First-principles data

S (P3121) by PBEsol -> elastic constant C$_{13}$ 6.95 GPa, elastic constant C$_{33}$ 120.3 GPa, elastic constant C$_{44}$ 7.25 GPa
ZrMoN$_2$ (R$\bar{3}$m, no. 166) by PBE -> elastic constant C$_{13}$ 222.7 GPa, elastic constant C$_{33}$ 404.5 GPa, elastic constant C$_{44}$ 191.7 GPa, Poisson's ratio (Hill) 0.318, speed of sound (longitudinal, polycrystalline) 7.373 km/s, aggregate shear-wave velocity V$_S$ 3.811 km/s
gamma-titanium monoaluminide by optB88-vdW -> elastic constant C$_{13}$ 84.54 GPa, elastic constant C$_{33}$ 170.1 GPa, elastic constant C$_{44}$ 107.3 GPa, Poisson's ratio (Hill) 0.255, speed of sound (longitudinal, polycrystalline) 7.259 km/s, aggregate shear-wave velocity V$_S$ 4.160 km/s; vs lab value: TiAl (γ, P4/mmm): Poisson's ratio 0.238
InAlO3 (R-3c) by r²SCAN -> elastic constant C$_{13}$ 94.40 GPa, elastic constant C$_{33}$ 324.1 GPa, elastic constant C$_{44}$ 98.47 GPa, Poisson's ratio (Hill) 0.329, speed of sound (longitudinal, polycrystalline) 7.003 km/s, aggregate shear-wave velocity V$_S$ 3.537 km/s
ScTiN$_2$ (P4/mmm, no. 123) by PBEsol -> elastic constant C$_{13}$ 117.2 GPa, elastic constant C$_{33}$ 529.4 GPa, elastic constant C$_{44}$ 186.6 GPa, Poisson's ratio (Hill) 0.199, speed of sound (longitudinal, polycrystalline) 10.13 km/s, aggregate shear-wave velocity V$_S$ 6.207 km/s
SnSi2C3 (P63mc) by PBEsol -> elastic constant C$_{13}$ 61.79 GPa, elastic constant C$_{33}$ 459.8 GPa, elastic constant C$_{44}$ 107.8 GPa, Poisson's ratio (Hill) 0.207, Vickers hardness (empirical model) 20.19 GPa, speed of sound (longitudinal, polycrystalline) 8.674 km/s
TiSiC$_2$ (R3m, no. 160) by PBE -> elastic constant C$_{13}$ 93.57 GPa, elastic constant C$_{33}$ 359.5 GPa, elastic constant C$_{44}$ 29.81 GPa, Poisson's ratio (Hill) 0.329, speed of sound (longitudinal, polycrystalline) 8.799 km/s, aggregate shear-wave velocity V$_S$ 4.438 km/s
HgBe$_3$S$_3$Se (P3m1, no. 156) by PBEsol -> elastic constant C$_{13}$ 43.69 GPa, elastic constant C$_{33}$ 195.7 GPa, elastic constant C$_{44}$ 35.76 GPa, Poisson's ratio (Hill) 0.274, speed of sound (longitudinal, polycrystalline) 5.258 km/s, aggregate shear-wave velocity V$_S$ 2.935 km/s
ordered Sc$_{0.75}$Al$_{0.25}$N (R$\bar{3}$m, no. 166) by r²SCAN -> elastic constant C$_{13}$ 93.12 GPa, elastic constant C$_{33}$ 491.8 GPa, elastic constant C$_{44}$ 150.3 GPa, Poisson's ratio (Hill) 0.213, speed of sound (longitudinal, polycrystalline) 10.10 km/s, aggregate shear-wave velocity V$_S$ 6.098 km/s
Sn2CGe (P-4m2) by PBEsol -> elastic constant C$_{13}$ 57.96 GPa, elastic constant C$_{33}$ 120.1 GPa, elastic constant C$_{44}$ 50.20 GPa
ordered MgSe$_{0.8}$Te$_{0.2}$ (I$\bar{4}$m2, no. 119) by LDA -> elastic constant C$_{13}$ 43.81 GPa, elastic constant C$_{33}$ 60.89 GPa, elastic constant C$_{44}$ 21.91 GPa, Poisson's ratio (Hill) 0.356, speed of sound (longitudinal, polycrystalline) 4.552 km/s, aggregate shear-wave velocity V$_S$ 2.154 km/s
wurtzite boron monophosphide (P6$_3$mc, no. 186) by LDA -> elastic constant C$_{13}$ 30.25 GPa, elastic constant C$_{33}$ 481.9 GPa, elastic constant C$_{44}$ 137.8 GPa, Poisson's ratio (Hill) 0.138, Vickers hardness (empirical model) 25.52 GPa, speed of sound (longitudinal, polycrystalline) 11.47 km/s; vs lab value: BP (F-43m): Poisson's ratio 0.19, Knoop hardness 3200 kgf/mm², or 31.38 GPa (100 g load)